Calculated properties

compound, case, method, remark, result
low-cristobalite SiO2 (101) facet terminated by single silanols at 4.9/nm², "C atom (in C6H6N; bonded to N and 2 C) of the adsorbed product of the step OH* + aniline → NHPh* + H2O, coverage 0.61 per nm²", HSE06 ΔSCF on r2SCAN+rVV10 geometries, not checked against measurements; the product may have lower forms, C 1s BE shift from C bonded to N and 2 C in aniline vapor 0.11 eV
"Ru(0001), with a quarter layer of O in hcp hollows (2×2)", "C atom (bonded to H, 2 C and Co; one of 9 alike) of intact adsorbed CoCp2, coverage 0.99 per nm²", RPBE ΔSCF on r2SCAN+rVV10 geometries, not checked against measurements; the hole is probably overscreened in this small cell, "C 1s binding energy shift relative to C bonded to 4 H in gas-phase CH4, with the work function of the adsorbate-free surface added -0.53 eV"
"Mo(110), with half a layer of O in threefold hollows (2×1)", "C atom (bonded to 3 H and O; C-O 1.45 Å; one of 2 alike) of intact adsorbed Hf(OMe)4, coverage 0.89 per nm²", r2SCAN ΔSCF on r2SCAN+rVV10 geometries, not checked against measurements, "core-level C 1s binding-energy shift (relative to C bonded to 3 H and O in gaseous Hf(OMe)4, after adding the adsorbate-free surface's work function) -1.06 eV; initial-state part of the C 1s shift (relative to C bonded to 3 H and O in gaseous Hf(OMe)4, after adding the adsorbate-free surface's work function) 1.27 eV; final-state (screening) part of the C 1s shift (relative to C bonded to 3 H and O in gaseous Hf(OMe)4, after adding the adsorbate-free surface's work function) -2.33 eV"
"hydroxylated monoclinic HfO2(-111), with 2.3 terminal OH and 2.3 bridging OH per nm²", "C atom (bonded to H and 2 C; one of 5 alike) of intact adsorbed benzaldehyde, coverage 0.76 per nm²", r2SCAN ΔSCF on r2SCAN+rVV10 geometries, not checked against measurements, "core-level C 1s binding-energy shift (relative to C bonded to H and 2 C in gaseous benzaldehyde, 1.39 and 1.39 Å from its heavy neighbours) -0.10 eV; initial-state part of the C 1s shift (relative to C bonded to H and 2 C in gaseous benzaldehyde, 1.39 and 1.39 Å from its heavy neighbours) 0.95 eV; final-state (screening) part of the C 1s shift (relative to C bonded to H and 2 C in gaseous benzaldehyde, 1.39 and 1.39 Å from its heavy neighbours) -1.05 eV"
am-Al2O3 with a surface OH concentration of 7.2 per nm², "C atom (bonded to 3 H and C; one of 3 alike) of intact adsorbed AlEt3, coverage 0.90 per nm²", PBEsol ΔSCF on r2SCAN+rVV10 geometries, "not checked against measurements; one small patch, and a learned potential made the glass; the surface is metastable, as it has a lower form", C 1s core-level shift with respect to C bound to 3 H and one C in gas-phase triethylaluminum -1.40 eV
H-terminated Si(100)-(2×1) (one H per dimer atom), "C atom (in C2H5; bonded to 2 H and C, and to Si of the surface) of reacted C2H4 (turned into C2H5 (with H from the slab, on Si)), coverage 0.85 per nm²", r2SCAN ΔSCF on r2SCAN+rVV10 geometries, not checked against measurements; other products may be lower, C 1s CLS vs. the C site with 2 H and one C as bonded neighbors in gas-phase C2H4 -2.06 eV; initial-state C 1s CLS vs. C with 2 H and one C as nearest neighbors in C2H4 vapor 0.27 eV; final-state contribution to the C 1s core-level shift relative to C bonded to 2 H and C in gas-phase C2H4 -2.33 eV